DFT results

InAl3Sb4 [No. 215], at 1 GPa by DD-PBE0 -> calculated band gap 1.23 eV
Hf2Te [No. 139] by DFT-r2SCAN -> room-temperature resistivity 29.7 μΩ cm
RbVN2 [No. 227] by PBEsol+SOC -> formation energy -0.82 eV/atom
NbVB2 [No. 38] by DFT-HSE06 -> calculated band gap 0.00 eV
W2NbC2Si [No. 38] by DFT-PBEsol (remark: without LO-TO splitting) -> highest optical phonon frequency at Γ 638 cm-1
Co2N [Pnnm], +5.4% shear strain between [001] and [100] by vdW-DF-C09 -> calculated band gap 0.00 eV
Fr2Tl2I3Br [No. 6], uniaxial strain ε = +2% along [001] by DFT-PBEsol -> calculated band gap 2.76 eV
Be2SSe [No. 115], under biaxial strain of +2% in the (100) plane by DFT-r2SCAN -> lowest zone-center optical phonon frequency (negative if imaginary) 192.4 cm-1, Tr(κ_L)/3 at 300 K 63.07 W/(m K), κ_L (⊥ c, 300 K) 69.19 W/(m K), c-axis κ_lat at 300 K 50.85 W/(m K), mean κ_lat of the monoisotopic crystal at T = 300 K 73.37 W/(m K)
Sr4Au4AsP3 [No. 44] by DFT-PBEsol -> bulk elastic modulus 46 GPa
rhombohedral graphite (C) [R-3m], at 3 GPa by optPBE-vdW (remark: doubtful: the k-mesh, or the interpolation on it, may be too coarse; without LO-TO splitting) -> highest optical phonon frequency at Γ 1553 cm-1; vs measured: C (diamond, Fd-3m) at ambient pressure: highest zone-centre phonon 1332 cm⁻¹ (single crystal, T2g, Raman)
NaLiSe [No. 129] by mTASK -> electron band mass 0.44 m0
aluminum arsenate (AlAsO4) [No. 65] by DFT-PBEsol -> formation energy -2.10 eV/atom; vs measured: AlAsO4 (P3121): formation enthalpy -1431.1 kJ/mol (298.15 K)
YNbSe4 [I41/a] by MACE-MPA-0+D3(BJ) (machine-learned potential) -> lowest zone-center optical phonon frequency (negative if imaginary) -37.95 cm-1
Mg3Zn2O5 [No. 71], at 2 GPa by PET-OMat-S (machine-learned potential) -> mean atomic volume 9.7 A^3/atom
Pd3CuZn2 [No. 123] by DFT-PBEsol -> density of states N(E) averaged over approximately E_F ± 0.2 eV 0.280 states/eV per atom, direction-averaged Drude plasma frequency 5.932 eV, ω_p (basal plane) 6.109 eV, unscreened plasma frequency along c 5.561 eV, direction-averaged resistivity scaling figure of merit (ρ_0λ) 11.61 10⁻¹⁶ Ω m², product of resistivity and electron mean free path in the ab plane 10.38 10⁻¹⁶ Ω m²
Sr5SSe4 [I4/mmm] by DFT-HSE06 -> calculated lowest direct bandgap 3.173 eV